Computed values

titanium germanide TiGe2 (P6_222), (10-11) slab
functional: DFT (r2SCAN)
work function: 4.53 eV

Ra4CoO6 (R-3c), (11-20) surface, no spin
functional: r²SCAN+rVV10
work function: 2.44 eV

scandium oxide Sc6O5 (C2/m), (131) slab
functional: DFT (r2SCAN)
work function: 2.32 eV

tantalum telluride TaTe5 (Cmcm), (021) slab
functional: DFT (r2SCAN)
work function: 4.46 eV